formula & symmetry & system & method & remark & isotropic ¹⁷⁷Hf hyperfine coupling a [MHz] & axial ¹⁷⁷Hf hyperfine coupling b (A∥ = a + 2b) [MHz] \\
\hline
monoclinic HfO2 & P21/c & V_Hf-W_Hf associate, charge -3, spin 1/2, about C1 symmetry, nucleus: Hf with 7 O at 2.04 to 2.23 Å, 3.44 Å from the atom with the most spin & r2SCAN on HSE06 geometries & hardly checked against measurements for such a metal; the isotropic part lacks core polarization & 13.8 & 0.35 \\